At the DFT-r2SCAN level, CsN3O4 (Pca21) shows a ∂Eg/∂p of -30.1 meV/GPa, a calculated band gap volume deformation potential of 0.42 eV, a calculated V(∂Eg^dir/∂V) of 0.40 eV and a bulk modulus under hydrostatic loading of 14.0 GPa. According to DFT-r2SCAN, β-cadmium diphosphide (P4_32_12) has a ∂Eg/∂p of -3.2 meV/GPa, a calculated band gap volume deformation potential of 0.20 eV, a calculated V(∂Eg^dir/∂V) of -0.41 eV and a bulk modulus under hydrostatic loading of 62.1 GPa. According to r²SCAN+rVV10, orthorhombic Sr3Sb4S9 (Pna2_1) has a ∂Eg/∂p of -109 meV/GPa, a calculated band gap volume deformation potential of 3.90 eV, a calculated V(∂Eg^dir/∂V) of 3.78 eV and a bulk modulus under hydrostatic loading of 35.9 GPa. At the r²SCAN+U level, orthorhombic Sr2YCu2FeO7 (Ima2) shows a ∂Eg/∂p of 1.4 meV/GPa, a calculated band gap volume deformation potential of -0.17 eV, a calculated V(∂Eg^dir/∂V) of -1.80 eV, a d(log moment)/d(log volume) of 0.08 and a bulk modulus under hydrostatic loading of 125 GPa. According to DFT-r2SCAN, rhombohedral CaY2ZrO6 (R3) has a ∂Eg/∂p of 9.7 meV/GPa, a calculated band gap volume deformation potential of -1.32 eV and a bulk modulus under hydrostatic loading of 136 GPa. According to r²SCAN+rVV10, C12H7LaN2O7 (Cc) has a ∂Eg/∂p of -74.6 meV/GPa, a calculated band gap volume deformation potential of 2.12 eV, a calculated V(∂Eg^dir/∂V) of 2.09 eV and a bulk modulus under hydrostatic loading of 28.4 GPa. At the DFT-r2SCAN level, monoclinic BiGaGeO5 (C2/c) shows a ∂Eg/∂p of 19.3 meV/GPa, a calculated band gap volume deformation potential of -2.47 eV, a calculated V(∂Eg^dir/∂V) of -2.60 eV and a bulk modulus under hydrostatic loading of 128 GPa. According to DFT-r2SCAN, cubic Mg6Sb2PN (Fm-3m) has a ∂Eg/∂p of -7.9 meV/GPa, a calculated band gap volume deformation potential of 0.55 eV, a calculated V(∂Eg^dir/∂V) of 0.55 eV and a bulk modulus under hydrostatic loading of 69.3 GPa. At the DFT-r2SCAN level, NaGdTiO4 (Pbcm) shows a ∂Eg/∂p of 24.5 meV/GPa, a calculated band gap volume deformation potential of -2.89 eV, a calculated V(∂Eg^dir/∂V) of -2.89 eV, a d(log moment)/d(log volume) of 0.01 and a bulk modulus under hydrostatic loading of 118 GPa. At the DFT-r2SCAN level, monoclinic MgZn2TeO6 (C2/c) shows a ∂Eg/∂p of 39.7 meV/GPa, a calculated band gap volume deformation potential of -3.17 eV, a calculated V(∂Eg^dir/∂V) of -3.14 eV and a bulk modulus under hydrostatic loading of 79.9 GPa. At the DFT-r2SCAN level, tetragonal SrTe3O8 (P4_2/m) shows a ∂Eg/∂p of 44.4 meV/GPa, a calculated band gap volume deformation potential of -4.16 eV, a calculated V(∂Eg^dir/∂V) of -4.41 eV and a bulk modulus under hydrostatic loading of 93.5 GPa. At the r²SCAN+rVV10 level, anti-Ruddlesden-Popper Sr4P2O (I4/mmm) shows a ∂Eg/∂p of -24.6 meV/GPa, a calculated band gap volume deformation potential of 1.38 eV, a calculated V(∂Eg^dir/∂V) of 1.40 eV and a bulk modulus under hydrostatic loading of 56.2 GPa. At the r²SCAN+U level, tetragonal ZnNiGeO4 (P4_122) shows a ∂Eg/∂p of 27.2 meV/GPa, a calculated band gap volume deformation potential of -5.26 eV, a calculated V(∂Eg^dir/∂V) of -5.33 eV, a d(log moment)/d(log volume) of 0.01 and a bulk modulus under hydrostatic loading of 194 GPa. According to DFT-r2SCAN, orthorhombic RbPdAlF6 (Pnma) has a ∂Eg/∂p of -37.8 meV/GPa, a calculated band gap volume deformation potential of 1.47 eV, a calculated V(∂Eg^dir/∂V) of 1.47 eV, a d(log moment)/d(log volume) of -0.05 and a bulk modulus under hydrostatic loading of 38.9 GPa. According to DFT-r2SCAN, mückeite (BiCuNiS3) has a ∂Eg/∂p of 3.9 meV/GPa, a calculated band gap volume deformation potential of -0.24 eV, a calculated V(∂Eg^dir/∂V) of -0.37 eV and a bulk modulus under hydrostatic loading of 60.2 GPa. According to DFT-r2SCAN, rhombohedral SnTa3(PO4)6 (R3) has a ∂Eg/∂p of 24.7 meV/GPa, a calculated band gap volume deformation potential of -1.59 eV, a calculated V(∂Eg^dir/∂V) of -1.64 eV and a bulk modulus under hydrostatic loading of 64.5 GPa. According to DFT-r2SCAN, tetragonal ordered Ba0.8Ca0.2F2 (I4/m) has a ∂Eg/∂p of 60.4 meV/GPa, a calculated band gap volume deformation potential of -3.92 eV, a calculated V(∂Eg^dir/∂V) of -4.26 eV and a bulk modulus under hydrostatic loading of 64.9 GPa. At the r²SCAN+U level, trigonal cobalt(II) sulfate (CoSO4) (P3_121) shows a ∂Eg/∂p of 8.7 meV/GPa, a calculated band gap volume deformation potential of -0.24 eV, a calculated V(∂Eg^dir/∂V) of -0.41 eV, a d(log moment)/d(log volume) of 0.02 and a bulk modulus under hydrostatic loading of 27.5 GPa. At the DFT-r2SCAN level, hexagonal Ca3Ir(CN)3 (P6_3/m) shows a ∂Eg/∂p of -8.5 meV/GPa, a calculated band gap volume deformation potential of 0.62 eV, a calculated V(∂Eg^dir/∂V) of 0.16 eV and a bulk modulus under hydrostatic loading of 73.0 GPa. At the DFT-r2SCAN level, SrBi2Al2O7 (R32) shows a ∂Eg/∂p of -27.9 meV/GPa, a calculated band gap volume deformation potential of 1.69 eV, a calculated V(∂Eg^dir/∂V) of 1.69 eV and a bulk modulus under hydrostatic loading of 60.6 GPa. According to r²SCAN+rVV10, monoclinic Sr4SbI5 (C2/m) has a ∂Eg/∂p of -126 meV/GPa, a calculated band gap volume deformation potential of 2.18 eV, a calculated V(∂Eg^dir/∂V) of 2.09 eV and a bulk modulus under hydrostatic loading of 17.2 GPa. At the r²SCAN+rVV10 level, triclinic C26H20O4 (P-1) shows a ∂Eg/∂p of -151 meV/GPa, a calculated band gap volume deformation potential of 1.75 eV, a calculated V(∂Eg^dir/∂V) of 1.68 eV and a bulk modulus under hydrostatic loading of 11.6 GPa. At the r²SCAN+rVV10 level, monoclinic SrAu2GeSe2S2 (C2) shows a ∂Eg/∂p of -189 meV/GPa, a calculated band gap volume deformation potential of 5.87 eV, a calculated V(∂Eg^dir/∂V) of 5.85 eV and a bulk modulus under hydrostatic loading of 31.0 GPa. According to r²SCAN+rVV10, rhombohedral ordered Ba0.5Sr0.5S (R-3m) has a ∂Eg/∂p of -35.8 meV/GPa, a calculated band gap volume deformation potential of 1.79 eV, a calculated V(∂Eg^dir/∂V) of 2.06 eV and a bulk modulus under hydrostatic loading of 50.1 GPa. According to r²SCAN+rVV10, tetragonal Rb2NbBr2Cl4 (I4/mmm) has a ∂Eg/∂p of -95.4 meV/GPa, a calculated band gap volume deformation potential of 1.69 eV, a calculated V(∂Eg^dir/∂V) of 1.58 eV, a d(log moment)/d(log volume) of 0.03 and a bulk modulus under hydrostatic loading of 17.7 GPa. At the DFT-r2SCAN level, YMoN3 (Cmcm) shows a ∂Eg/∂p of -6.6 meV/GPa, a calculated band gap volume deformation potential of 0.99 eV, a calculated V(∂Eg^dir/∂V) of 2.04 eV and a bulk modulus under hydrostatic loading of 151 GPa. At the r²SCAN+U level, rhombohedral SrLa3Mn3CrO12 (R3) shows a ∂Eg/∂p of -9.6 meV/GPa, a calculated band gap volume deformation potential of 1.72 eV, a d(log moment)/d(log volume) of 0.34 and a bulk modulus under hydrostatic loading of 179 GPa. At the DFT-r2SCAN level, LaCu7O12 (Im-3) shows a ∂Eg/∂p of 1.9 meV/GPa, a calculated band gap volume deformation potential of -0.39 eV, a calculated V(∂Eg^dir/∂V) of -1.26 eV, a d(log moment)/d(log volume) of 0.18 and a bulk modulus under hydrostatic loading of 202 GPa. At the r²SCAN+rVV10 level, monoclinic Sr2AlGeAs (P2_1/m) shows a ∂Eg/∂p of -25.0 meV/GPa, a calculated band gap volume deformation potential of 0.89 eV, a calculated V(∂Eg^dir/∂V) of 1.37 eV and a bulk modulus under hydrostatic loading of 35.6 GPa. At the r²SCAN+rVV10 level, C9H8CuN4O3 (P-1) shows a ∂Eg/∂p of -166 meV/GPa, a calculated band gap volume deformation potential of 2.11 eV, a calculated V(∂Eg^dir/∂V) of 2.12 eV and a bulk modulus under hydrostatic loading of 12.7 GPa. At the r²SCAN+rVV10 level, tetragonal MgCdSn2As4 (I-4) shows a ∂Eg/∂p of 84.0 meV/GPa, a calculated band gap volume deformation potential of -4.74 eV, a calculated V(∂Eg^dir/∂V) of -4.74 eV and a bulk modulus under hydrostatic loading of 56.5 GPa. According to r²SCAN+U, monoclinic Ag2Mn3V3O12 (C2/c) has a ∂Eg/∂p of -9.4 meV/GPa, a calculated band gap volume deformation potential of 0.94 eV, a calculated V(∂Eg^dir/∂V) of 0.77 eV, a d(log moment)/d(log volume) of -0.02 and a bulk modulus under hydrostatic loading of 100 GPa.